DFT results

Q: What does r2SCAN+rVV10 give for Na2LaHoTe4 (P2/m)?
A: The volume is 32.4 Å³ per atom.